TiN (space group Immm), neutral O interstitial, under +1% of biaxial strain in the (110) plane, 32-atom cell, N-rich
functional: DFT-PBEsol
defect formation enthalpy ΔHf: 2.14 eV

MgZn4O5 (space group Cm, No. 8), neutral zinc vacancy defect (site 3 of 4), 30-atom supercell, referenced to the pure elements
functional: DFT (r2SCAN)
defect formation enthalpy ΔHf: 6.26 eV

B1 lead sulfide, neutral antisite sulfur on the lead sublattice, 32-atom supercell, Pb-rich conditions
functional: DFT-PBEsol
remark: doubtful: it includes the strain energy of another functional's geometry
defect formation enthalpy ΔHf: 4.03 eV

TaWS2Se2 (space group P-6m2), neutral Se vacancy, 24-atom cell, from the pure elements
functional: PBE+D3(BJ)
defect formation enthalpy ΔHf: 2.54 eV

Zr2CSn MAX phase, neutral carbon self-interstitial, 32-atom supercell, referenced to the pure elements
functional: MACE-MPA-0 (machine-learned potential)
defect formation enthalpy ΔHf: 2.00 eV

Mg2Pd3O8 (space group P6_3mc, No. 186), neutral oxygen vacancy defect (next to 3 Pd), 26-atom supercell, referenced to the pure elements
functional: revPBE
remark: doubtful: it includes the strain energy of another functional's geometry
defect formation enthalpy ΔHf: 1.02 eV

KNaMg2As2 (space group P4mm, No. 99), neutral magnesium vacancy defect, 24-atom supercell, referenced to the pure elements
functional: DFT-PBEsol
defect formation enthalpy ΔHf: 3.06 eV

In2GaAlN4 (space group I-4, No. 82), neutral antisite aluminum on the gallium sublattice, 32-atom supercell, referenced to the pure elements
functional: DFT-PBE
defect formation enthalpy ΔHf: -1.82 eV

Cd6SSe5 (space group Cm, No. 8), neutral cadmium vacancy defect (site 5 of 6), 24-atom supercell, referenced to the pure elements
functional: PBEsol+D3(BJ)
remark: doubtful: it includes the strain energy of another functional's geometry
defect formation enthalpy ΔHf: 3.81 eV

CuGaGe2O6 (space group R3, No. 146), neutral oxygen vacancy defect (4-fold site), 40-atom supercell, referenced to the pure elements
functional: DFT (LDA)
defect formation enthalpy ΔHf: 3.88 eV

Co2PtNi (space group Pmmm, No. 47), neutral carbon at an interstitial site, 32-atom supercell, referenced to the pure elements
functional: DFT (r2SCAN)
remark: doubtful: it includes the strain energy of another functional's geometry
defect formation enthalpy ΔHf: 1.95 eV

RuFeS4 (space group P2/m), neutral Ru vacancy, under +1.5% of biaxial strain in the (010) plane (on the ordered crystal's own axes), 24-atom cell, from the pure elements
functional: PET-OMat-S (machine-learned potential)
defect formation enthalpy ΔHf: 2.03 eV

NbTi3O8 (space group Cmmm, No. 65), neutral hydrogen at an interstitial site, 24-atom supercell, referenced to the pure elements
functional: DFT-PBEsol
defect formation enthalpy ΔHf: 0.50 eV

Ti3CN2 (space group P-3m1, No. 164), neutral carbon vacancy defect, 24-atom supercell, referenced to the pure elements
functional: DFT (LDA)
remark: doubtful: it includes the strain energy of another functional's geometry
defect formation enthalpy ΔHf: 1.17 eV

graphite (C) (space group P63/mmc), neutral C interstitial, 36-atom cell, from the pure elements
functional: SCC-DFTB+LJ (tight binding)
remark: doubtful: it includes the strain energy of another functional's geometry
defect formation enthalpy ΔHf: 8.40 eV

ZnSiN2 (space group R-3m), neutral N vacancy, 28-atom cell, from the pure elements
functional: PET-OMat-S (machine-learned potential)
defect formation enthalpy ΔHf: 2.67 eV

Cd3ZnS4 (space group P3m1, No. 156), neutral cadmium vacancy defect (site 3 of 3), (0001) biaxial strain ε = -2.4% (indexed on the ordered crystal's axes), 32 atoms per cell, elemental reference states
functional: PET-OMat-S+D3(BJ) (machine-learned potential)
defect formation enthalpy ΔHf: 3.18 eV

β-bismuth monoiodide, neutral antisite iodine on the bismuth sublattice (3-fold site), 24-atom supercell, Bi-rich conditions
functional: vdW-DF
remark: doubtful: it includes the strain energy of another functional's geometry
defect formation enthalpy ΔHf: 1.51 eV

InAlN2 (space group I-42d), neutral Al-on-In antisite, 32-atom cell, from the pure elements
functional: SevenNet-l3i5+D3(BJ) (machine-learned potential)
defect formation enthalpy ΔHf: -2.45 eV

copper germanide (space group P-6m2, No. 187), neutral copper vacancy defect (next to 12 Cu), 36-atom supercell, Cu-rich conditions
functional: DFT (r2SCAN)
remark: doubtful: it includes the strain energy of another functional's geometry
defect formation enthalpy ΔHf: 1.23 eV

TaS2, neutral S vacancy in a sheet, 36-atom cell, S-rich
functional: DFT (r2SCAN)
remark: doubtful
defect formation enthalpy ΔHf: 2.02 eV

GaAl5 (space group C2/m, No. 12), neutral aluminum vacancy defect (site 3 of 3), 36-atom supercell, Ga-rich conditions
functional: DFT-PBE
remark: doubtful: it includes the strain energy of another functional's geometry
defect formation enthalpy ΔHf: 0.48 eV

MgGeCS (space group Pmm2, No. 25), neutral antisite sulfur on the germanium sublattice, 32-atom supercell, referenced to the pure elements
functional: DFT-PBE
remark: doubtful: it includes the strain energy of another functional's geometry
defect formation enthalpy ΔHf: 1.87 eV

PbSnSe2 (space group P1), neutral Sn vacancy (site 1 of 3), 24-atom cell, from the pure elements
functional: DFT (r2SCAN)
remark: doubtful: it includes the strain energy of another functional's geometry
defect formation enthalpy ΔHf: 0.74 eV

MgZn2S2Se (space group P3m1), neutral S vacancy (next to 4 Zn), 24-atom cell, from the pure elements
functional: DFT-PBEsol
defect formation enthalpy ΔHf: 3.65 eV

HfZr2TiO8 (space group I-4), neutral O vacancy (3-fold site), 24-atom cell, from the pure elements
functional: DFT-PBEsol
defect formation enthalpy ΔHf: 5.92 eV

In3Al3PAs5 (space group Pmm2, No. 25), neutral arsenic vacancy defect (site 5 of 5), 24-atom supercell, referenced to the pure elements
functional: SevenNet-0+D3(BJ) (machine-learned potential)
defect formation enthalpy ΔHf: 3.42 eV

Sn3GeO8 (space group Cmmm, No. 65), neutral tin vacancy defect (site 1 of 2), 24-atom supercell, referenced to the pure elements
functional: DFT-PBE
defect formation enthalpy ΔHf: 10.90 eV

HgZn3S4 (space group P-4m2), neutral S-on-Hg antisite, under +1.2% of biaxial strain in the (001) plane (on the ordered crystal's own axes), 32-atom cell, from the pure elements
functional: PET-OMat-S (machine-learned potential)
defect formation enthalpy ΔHf: 1.90 eV

LiAlO2 (space group P41212), neutral Al interstitial, 32-atom cell, from the pure elements
functional: MACE-MPA-0 (machine-learned potential)
defect formation enthalpy ΔHf: 4.07 eV

CoAl2O4 (space group Fd-3m), neutral Al-on-Co antisite, 28-atom cell, from the pure elements
functional: AM05
remark: doubtful: it includes the strain energy of another functional's geometry
defect formation enthalpy ΔHf: -3.95 eV

Hf5Ga3 (space group P6_3/mcm, No. 193), neutral antisite hafnium on the gallium sublattice, 32-atom supercell, Ga-rich conditions
functional: DFT-PBE
defect formation enthalpy ΔHf: 3.00 eV